{"compound": "Al5P3As2", "space_group": "R3m", "method": "PBEsol", "heat of formation [eV per atom]": -0.52}
{"compound": "Sb2Se", "space_group": "No. 129", "method": "rVV10", "heat of formation [eV per atom]": 0.13}
{"compound": "In3Se2S2", "space_group": "No. 12", "system": "(001) in-plane biaxial strain of -1.5%", "method": "PET-OMat-S (machine-learned potential)", "lowest zone-center optical phonon frequency (negative if imaginary) [1/cm]": 49.99}
{"compound": "Ti2Mo", "space_group": "I4/mmm", "method": "optB88-vdW", "electronic DOS in a window of about ±0.2 eV centered on the Fermi energy [states/eV per atom]": 1.668, "average Fermi velocity [10⁵ m/s]": 2.522}
{"compound": "AgCuCdSiSe4", "space_group": "No. 82", "method": "SCAN0", "theoretical band gap [eV]": 2.30}
{"compound": "HfZr2S3Te3", "space_group": "Cm", "method": "LDA", "electronic DOS in a window of about ±0.2 eV centered on the Fermi energy [states/eV per atom]": 0.189}
{"compound": "RaCd2As2", "space_group": "No. 164", "method": "PBEsol", "G_VRH [GPa]": 26.90, "VRH Young's modulus [GPa]": 68.38, "elastic stiffness constant C11 [GPa]": 91.71, "elastic stiffness constant C12 [GPa]": 29.18, "elastic stiffness constant C13 [GPa]": 29.46, "elastic stiffness constant C33 [GPa]": 88.28}
{"compound": "InCl3", "space_group": "R-3", "system": "at 3 GPa", "method": "r2SCAN+D3(BJ)", "remark": "without LO-TO splitting", "maximum zone-center phonon frequency (no LO-TO splitting) [1/cm]": 307}
{"compound": "LiAcSbH", "space_group": "No. 156", "method": "MACE-MPA-0 (machine-learned potential)", "average volume per atom [Å3/atom]": 21.1}
{"compound": "Sc2SbAsO6", "space_group": "No. 160", "system": "(10-10) in-plane biaxial strain of +0.8%", "method": "PBEsol", "remark": "without LO-TO splitting", "maximum zone-center phonon frequency (no LO-TO splitting) [1/cm]": 739}
{"compound": "Na2SrGeI6", "space_group": "No. 146", "method": "HSE06", "theoretical band gap [eV]": 3.77}
{"compound": "yttrium niobate (YNbO4)", "space_group": "No. 13", "method": "PBEsol", "average electron effective mass [m₀]": 1.84}